Crystal & Symmetry & Case & Method & Remark & Isotropic hyperfine coupling constant of ¹⁷⁷Hf [MHz] & ¹⁷⁷Hf anisotropic hyperfine parameter b (A∥ = a + 2b) [MHz] \\
\hline
monoclinic hafnium oxide & No. 14 & N dopant on an O site, charge +2, spin 1/2, on the O site with 3 Hf at a mean 2.08 Å, about C1 symmetry, nucleus: Hf with 6 O at 2.05 to 2.23 Å and 1 N at 2.24 Å, 2.24 Å from the atom with the most spin & DD-PBE0 on HSE06 geometries & the isotropic part lacks core polarization & -15.4 & -0.83 \\